- cyclo[CH2CH2CH2CHCH] adsorbed on Ru(10-15): rev-vdW-DF2 shortest C-Ru distance (adsorbate C, surface Ru) 2.11 Å, shortest H-Ru distance (adsorbate H, surface Ru) 1.95 Å, largest C-C bond length inside the adsorbate 1.54 Å, C-H bond length of the adsorbed species 1.17 Å